DFT results

Within r2SCAN, the recoil ejection of GeCl from the surface of Si0.5Ge0.5(100)-(2×1), with one H on each dimer atom, then modified (H replaced by Cl: 6.5 per nm²) (kick along the outward normal to the group GeCl as a whole, which has 3 Ge-Si bonds to the surface and whose Ge lies 2.09 Å below the highest atom, 1.22 nm² cell at 0 K) (remark: on a coarse k-mesh that may miss the band edges) is found to have a calculated Eg (slab, before recoil) of 1.50 eV.

The recoil ejection of GeCl from the surface of pristine Ge(100) in the p(2×2) buckled-dimer reconstruction after an uptake of 0.8 HCl nm⁻² (outward momentum normal to the surface imparted to the entire GeCl moiety, attached via 3 Ge–Ge bonds with its Ge lying 2.04 Å beneath the topmost atom, 1.28 nm² simulation cell, 0 K) was studied in r2SCAN (remark: on a coarse k-mesh that may miss the band edges), where its calculated Eg (slab, before recoil) equals 0.60 eV.